Calculated properties

Within DFT-r2SCAN, tetragonal potassium tetrafluoroargentate (KAgF4) (#140) is found to have a total magnetic moment per atom of 0.0 μB/atom.
The (105) surface of AgCu2SbTe4 (I-42m) was studied in r2SCAN+rVV10 (remark: perhaps lowered by a distortion), where its surface energy equals 0.5 J/m^2.
Within DFT-r2SCAN, the (010) surface plane of monoclinic Bi2 Ni1 Pd1 Sr1 (#11) (spin-paired calculation) is found to have a work function φ of 3.8 eV.
Within r2SCAN+rVV10, cubic ordered In0.75Ga0.25Sb (#215) is found to have a calculated band-gap energy of 0.0 eV.